{"compound": "zinc-blende gallium(III) arsenide", "space_group": "#216", "system": "Ge substitutional on As", "method": "DD-RSH-CAM", "distance from the Ge atom to its nearest neighbour, Ga (charge 0) [Å]": 2.41, "displacement of the Ge atom from the lattice site (charge 0) [Å]": 0.02}
{"compound": "C(0001) (graphite)", "system": "one impact of a neutral 48 eV Ar atom, incidence along the surface normal, impact parameters of 0.70 Å and 0.72 Å with respect to two first-layer C atoms, surface temperature 0 K, depth counted downward from the top host atom", "method": "r2SCAN molecular dynamics", "remark": "one trajectory, not a mean", "depth of the projectile (at 0.9 fs) [Å]": -3.32, "depth of the projectile (at 5.1 fs) [Å]": -2.67, "depth of the projectile (at 9.4 fs) [Å]": -2.02, "depth of the projectile (at 14.1 fs) [Å]": -1.38, "depth of the projectile (at 17.3 fs) [Å]": -1.00, "depth of the projectile (at 21.5 fs) [Å]": -0.66}
{"compound": "CH3CH* decomposition to CH3* + CH* on an Al-terminated γ-TiAl(110) slab", "method": "harmonic transition-state theory on optB88-vdW//rev-vdW-DF2", "remark": "the same calculation in rev-vdW-DF2 missed its lab check on barriers", "log10 of the forward rate constant in s⁻¹ (200 °C)": -0.5, "log10 of the forward rate constant in s⁻¹ (300 °C)": 1.9, "log10 of the forward rate constant in s⁻¹ (400 °C)": 3.7, "log10 of the backward rate constant in s⁻¹ (300 °C, per site at unit coverages)": -1.1}
{"compound": "Al(Me-amd)(CH3)2 on NiAl(110) terminated by both Al and Ni", "system": "Me-amd: N,N'-dimethylacetamidinate", "method": "rev-vdW-DF2", "zero-point energy change on adsorption [eV]": 0.07, "net Bader charge on the adsorbate [e]": -0.38, "work function change on adsorption (one adsorbate per 0.94 nm²) [eV]": -1.14, "highest harmonic wavenumber of the adsorbate [cm-1]": 3079}
{"compound": "hydroxylated wurtzite ZnO(0001) with 5.6 bridging OH/nm²", "system": "reaction O-H* + SiH2Cl2 → O-SiH2Cl* + HCl (first ligand exchange), 1.08 nm² surface cell", "method": "ωB97M-V//r2SCAN+rVV10", "remark": "r2SCAN+rVV10 missed its lab check on barriers; a more strongly bound state lies off this path; the polar slab has an unscreened field; the products lie above the transition state; the saddle covers only part of the step", "activation barrier (from the adsorbed state) [eV]": 0.41}
{"compound": "ScPt2Si", "space_group": "#63", "system": "r²SCAN meta-GGA geometry, axes labelled b, c, a from longest to shortest", "method": "DFT-PBEsol", "product ρλ of resistivity and mean free path (constant mean free path, along a) [×10⁻¹⁶ Ω m²]": 13.2, "product ρλ of resistivity and mean free path (constant mean free path, along b) [×10⁻¹⁶ Ω m²]": 33.4, "product ρλ of resistivity and mean free path (constant mean free path, along c) [×10⁻¹⁶ Ω m²]": 34.2, "product ρλ of resistivity and mean free path (constant mean free path, from the conductivity's mean over directions) [×10⁻¹⁶ Ω m²]": 22.2}
{"compound": "(111) surface of silicon with one F atop every top-layer Si atom", "system": "etch step (*Si)3Si• + CH3Cl(g) → (*Si)3SiCl + CH3(g) (the dangling bond taking Cl from CH3Cl), 1.15 nm² surface cell", "method": "transition-state theory on HSE06-D3(BJ)//r2SCAN+rVV10", "remark": "this method missed its lab check on barriers; semilocal DFT tends to lower or remove radicals' barriers", "log10 of the rate of crossing the barrier in s⁻¹ (from the gas at 1 Torr, per free site, 25 °C)": 1.9, "log10 of the rate of crossing the barrier in s⁻¹ (from the gas at 1 Torr, per free site, 250 °C)": 2.5, "log10 of the rate of crossing the barrier in s⁻¹ (from the gas at 1 Torr, per free site, 600 °C)": 3.0, "log10 of the rate constant of crossing the barrier in s⁻¹ (from the adsorbed state, 25 °C)": 6.6, "log10 of the rate constant of crossing the barrier in s⁻¹ (from the adsorbed state, 250 °C)": 9.1, "log10 of the rate constant of crossing the barrier in s⁻¹ (from the adsorbed state, 600 °C)": 10.6}
{"compound": "amorphous oxide with a metal composition of In:Ga:Zn = 3:1:2", "system": "Zn atom (neighbours O at 1.98, 2.00, 2.09 and 2.33 Å; H at 1.67 Å; nearest metal Ga at 2.99 Å; 1.67 Å from the defect) at an O vacancy holding one H (charge -1; as H on metal; the missing O was bonded to 2 In, 1 Ga and 1 Zn; nearest metals Ga at 1.9 Å, Zn at 1.9 Å, In at 2.1 Å, In at 2.3 Å and In at 3.7 Å)", "method": "r2SCAN ΔSCF", "remark": "not checked against measurements; a learned potential made the glass; metals trap two of the electrons, and in HSE06 such forms are almost never as stable as charge +1; without the cell's charged background, about 0.2 eV higher per unit of positive charge", "core-level Zn 2p binding-energy shift (relative to its element's mean in the defect-free film) [eV]": 0.23}
{"compound": "monoclinic hafnia", "system": "As substitutional on O, O site surrounded by 3 Hf atoms averaging 2.08 Å away, m_tot(q = +2) = 1 μB, m_tot(q = +1) = 0 μB, q = +1 not in its ground-state configuration", "method": "DD-r2SCAN", "remark": "it has rearranged away from the named sites; one charge is never the lowest (negative U); the host also self-traps holes; such barriers missed their lab check, and real ones can be far lower", "classical capture barrier from the configuration-coordinate curves (hole capture at charge +1) [eV]": 1.54, "Marcus capture barrier (hole capture at charge +1) [eV]": 1.31}
{"compound": "diamond-cubic germanium", "system": "Hf at a substitutional site, q = 0, Hf displaced into an interstitial–vacancy-like geometry, n_def = 1 × 10²⁰ cm⁻³", "method": "PBEsol (partly with r2SCAN force constants) + T-matrix and Boltzmann transport", "remark": "the same calculation in r2SCAN missed its lab check; rough, as its electronic state depends on the k-points; the host's gap nearly or wholly closes in this functional; rough, as an atom is too loosely held to be harmonic; sensitive to a small gap between the defect's levels", "lattice thermal conductivity at 300 K (with only the defect's mass change) [W/(m K)]": 35.9, "lattice thermal conductivity at 300 K (with only the defect's force-constant change) [W/(m K)]": 10.5}
{"compound": "clean (110) facet of Mo", "system": "reaction SiMe2(nOct)(NMe2) → SiMe2(nOct)* + NMe2* (SiMe2(nOct)(NMe2) = (dimethylamino)dimethyl(octyl)silane), supercell area 1.54 nm², p_gas = 10 Pa", "method": "transition-state theory on r2SCAN+rVV10", "remark": "this method missed its lab check on sticking probabilities; crowded by its periodic images; the product can fall back, so it assumes a further step that takes 1 s; with estimated vibrations", "log10 of the net rate per site in s⁻¹, ignoring competing reactions (150 °C)": 4.2, "log10 of the net rate per site in s⁻¹, ignoring competing reactions (250 °C)": 4.1, "log10 of the net rate per site in s⁻¹, ignoring competing reactions (350 °C)": 3.5, "log10 of the net rate per site in s⁻¹, ignoring competing reactions (450 °C)": 1.3}
{"compound": "amorphous Si3N4, surface groups: 4.3 NH2/nm² + 4.3 NH/nm²", "system": "reaction Ru(tmm)(CO)3 → Ru(tmm)(CO)2* + CO (Ru(tmm)(CO)3 = tricarbonyl(trimethylenemethane)ruthenium) at a full inhibitor layer of butylamine (bound by BuNH2 → C4H11N*; 1.7 per nm²), 1.16 nm² supercell", "method": "ωB97M-V//r2SCAN+rVV10", "remark": "not checked against measurements; its edge-sharing tetrahedra may be unusually reactive; one patch of a glass that a learned potential made; the reference layer relaxed to a lower form; the slab has a lower form", "reaction energy (from the separated reactants to the adsorbed products) [eV]": -0.05, "reaction energy (from the separated reactants to the separated products) [eV]": 0.10}